Simulation summary

According to r2SCAN meta-GGA, Y4GaAl (space group C2/c) has a per-atom electron population of the occupied Al(3p) states of 2.6 and a centre of gravity of the occupied Al 3p states with respect to the Fermi energy of -1.41 eV. According to r2SCAN meta-GGA, DyCuAl (space group #189) has a per-atom electron population of the occupied Dy(5d) states of 2.3, a centre of gravity of the occupied Dy 5d states with respect to the Fermi energy of -2.18 eV, a per-atom electron population of the occupied Cu(3d) states of 9.7, a centre of gravity of the occupied Cu 3d states with respect to the Fermi energy of -3.51 eV, a per-atom electron population of the occupied Al(3p) states of 2.5 and a centre of gravity of the occupied Al 3p states with respect to the Fermi energy of -2.54 eV.